rutile magnesium fluoride in P4₂/mnm, Li substituting for Mg (Li_Mg)
functional: r2SCAN with HSE06 band edges
remark: a further charge may be stable; this method missed its lab check
highest stable charge: 0.00 e
lowest stable charge: -1 e

2H-tungsten diselenide, K interstitial (Kᵢ)
functional: r2SCAN+rVV10 with HSE06 band edges
remark: a lower state may be missing
highest stable charge: 1 e
lowest stable charge: 0.00 e

3C-silicon carbide, Ru substituting for Si (Ru_Si)
functional: HSE06 hybrid DFT
remark: a charge may not be stable
highest stable charge: 2 e

B1 magnesia, Fe substituting for Mg (Fe_Mg)
functional: DD-RSH-CAM
remark: this method missed its lab check
highest stable charge: 2 e
lowest stable charge: -1 e

zinc-blende ZnTe, O interstitial (Oᵢ)
functional: DD-RSH-CAM
remark: a further charge may be stable; a lower state may be missing; this method missed its lab check
highest stable charge: 0.00 e
lowest stable charge: -2 e

CuAu-ordered GaAlAs2 in P-4m2, Mo on Ga's site, an ordered alloy
functional: r2SCAN with HSE06 band edges
highest stable charge: 1 e
lowest stable charge: -1 e

sinoite (disilicon dinitride oxide), Rh substituting for Si (Rh_Si)
functional: HSE06 hybrid DFT
highest stable charge: 1 e
lowest stable charge: -4 e

HZO (HfZrO₄) in Cmmm, Ti interstitial (Tiᵢ)
functional: DD-RSH-CAM
remark: a lower state may be missing; a further charge may be stable; this method missed its lab check
highest stable charge: 4 e

InAl₇N₈ in Cm, B interstitial (Bᵢ), alloy with ordered site occupancies
functional: r2SCAN with HSE06 band edges
remark: a lower state may be missing
highest stable charge: 3 e
lowest stable charge: -1 e

H_ad–Re_Mo complex, free-standing 2H-phase MoTe₂ single layer
functional: HSE06 hybrid DFT
highest stable charge: 2 e
lowest stable charge: -1 e

In3AlAs4 in P-43m, Ge on In's site, an ordered alloy
functional: HSE06 hybrid DFT
remark: this method missed its lab check
highest stable charge: 1 e
lowest stable charge: 0.00 e

C in Fd-3m, interstitial Ag
functional: HSE06 hybrid DFT
remark: a lower state may be missing; a further charge may be stable; this method missed its lab check
highest stable charge: 1 e
lowest stable charge: -1 e

diamond cubic Si in Fd-3m, Ga on Si's site
functional: DD-RSH-CAM
remark: a further charge may be stable; this method missed its lab check
highest stable charge: 0.00 e
lowest stable charge: -1 e

wurtzite gallium(III) nitride in P6₃mc, Cu interstitial (Cuᵢ)
functional: HSE06 hybrid DFT
remark: a lower state may be missing; this method missed its lab check
highest stable charge: 1 e
lowest stable charge: 0.00 e

zinc-blende aluminum antimonide, O interstitial (Oᵢ)
functional: HSE06 hybrid DFT
remark: a further charge may be stable; a lower state may be missing; this method missed its lab check
highest stable charge: 0.00 e
lowest stable charge: -2 e

trigonal tellurium, Cu interstitial (Cuᵢ)
functional: r2SCAN+rVV10 with HSE06 band edges
remark: a lower state may be missing; this method missed its lab check
highest stable charge: 1 e
lowest stable charge: 0.00 e

α-germanium monotelluride, N interstitial (Nᵢ)
functional: r2SCAN+rVV10 with HSE06 band edges
remark: a lower state may be missing; a further charge may be stable; this method missed its lab check
highest stable charge: 0.00 e

diamond-cubic germanium, Cr interstitial (Crᵢ)
functional: r2SCAN with HSE06 band edges
remark: a lower state may be missing; a further charge may be stable; this method missed its lab check
highest stable charge: 1 e
lowest stable charge: 0.00 e

α-silicon nitride, Al substituting for Si (Al_Si), Wyckoff 6c, CN = 4 (N), d_avg = 1.73 Å
functional: HSE06 hybrid DFT
remark: a further charge may be stable; not checked against measurements
highest stable charge: 0.00 e
lowest stable charge: -1 e

hexagonal indium(III) nitride, Cr substituting for In (Cr_In)
functional: HSE06 hybrid DFT
remark: a charge may not be stable; a further charge may be stable; this method missed its lab check
highest stable charge: 2 e

2H-molybdenum disulphide in P6₃/mmc, La substituting for Mo (La_Mo)
functional: DD-RSH-CAM
remark: this method missed its lab check
highest stable charge: 0.00 e

ferroelectric LN, Cu substituting for Li (Cu_Li)
functional: r2SCAN with HSE06 band edges
remark: the carriers may be the host's own; a charge may not be stable; a further charge may be stable; this method missed its lab check
highest stable charge: 4 e

wurtzite aluminum nitride, C substituting for N (C_N)
functional: r2SCAN with HSE06 band edges
remark: a further charge may be stable; a charge may not be stable; this method missed its lab check
highest stable charge: 5 e

zinc-blende aluminium phosphide in F4̄3m, H substituting for P (H_P)
functional: HSE06 hybrid DFT
remark: a further charge may be stable
highest stable charge: 2 e

tetragonal PTO, F interstitial (Fᵢ)
functional: r2SCAN with HSE06 band edges
remark: a lower state may be missing; a charge may not be stable; a further charge may be stable
highest stable charge: 3 e

calcium fluoride (CaF₂) in Fm3̄m, Cl interstitial (Clᵢ)
functional: DD-RSH-CAM
remark: a lower state may be missing; this method missed its lab check
highest stable charge: 1 e
lowest stable charge: -1 e

alpha-stannous oxide, Ag substituting for Sn (Ag_Sn)
functional: DD-RSH-CAM
remark: this method missed its lab check
highest stable charge: 0.00 e
lowest stable charge: -1 e

ScAl₇N₈ in Cm, Fe substituting for Al (Fe_Al), atomically ordered alloy, substitution at the 2a Wyckoff site, 4 neighbouring N atoms, average site–N distance 1.91 Å
functional: HSE06 hybrid DFT
remark: a charge may not be stable; this method missed its lab check
highest stable charge: 2 e
lowest stable charge: -2 e

cubic Sc2O3 in Ia-3, Cl on O's site
functional: DD-RSH-CAM
remark: this method missed its lab check
highest stable charge: 1 e
lowest stable charge: -1 e

normal spinel magnesium aluminum oxide, Ga substituting for Al (Ga_Al)
functional: r2SCAN with HSE06 band edges
remark: a charge may not be stable
highest stable charge: 0.00 e
lowest stable charge: -2 e

rhombohedral antimony(III) telluride in R3̄m, Cu substituting for Sb (Cu_Sb)
functional: DD-RSH-CAM
remark: a further charge may be stable; this method missed its lab check
highest stable charge: 0.00 e
lowest stable charge: -2 e

cubic STO in Pm3̄m, Zr substituting for Sr (Zr_Sr)
functional: DD-RSH-CAM
remark: a further charge may be stable
highest stable charge: 2 e
lowest stable charge: 0.00 e